{"formula": "AgBiSe3", "sg": "Cmcm", "xc": "r²SCAN+rVV10", "g(EF) [per eV per atom]": 0.070}
{"formula": "YAgZn11", "sg": "C2/m", "xc": "DFT-r2SCAN", "g(EF) [per eV per atom]": 0.24}
{"formula": "ScHfZr2O", "sg": "P4/mmm", "xc": "DFT-r2SCAN", "g(EF) [per eV per atom]": 0.96}
{"formula": "TiTaMoGa", "sg": "P4mm", "xc": "DFT-r2SCAN", "g(EF) [per eV per atom]": 0.36}
{"formula": "tetragonal Sc₂MgIr₄In", "sg": "P4/mmm", "xc": "DFT-r2SCAN", "g(EF) [per eV per atom]": 0.32}
{"formula": "orthorhombic MoCoB₃", "sg": "Cmcm", "xc": "DFT-r2SCAN", "g(EF) [per eV per atom]": 0.33}
{"formula": "orthorhombic BaIn₂GaGe", "sg": "Imm2", "xc": "DFT-r2SCAN", "g(EF) [per eV per atom]": 0.22}
{"formula": "Pt12ZnIn3", "sg": "P4/mmm", "xc": "DFT-r2SCAN", "g(EF) [per eV per atom]": 0.82}
{"formula": "orthorhombic Y₂Pt₂Sn", "sg": "Cmmm", "xc": "DFT-r2SCAN", "g(EF) [per eV per atom]": 0.50}
{"formula": "tetragonal MgMnCu₄Ga₂", "sg": "P4/mmm", "xc": "DFT-r2SCAN", "g(EF) [per eV per atom]": 0.25}
{"formula": "monoclinic NiRu₂", "sg": "C2/c", "xc": "DFT-r2SCAN", "g(EF) [per eV per atom]": 1.01}
{"formula": "Pd4Ag3Bi2", "sg": "P-3m1", "xc": "DFT-r2SCAN", "g(EF) [per eV per atom]": 0.34}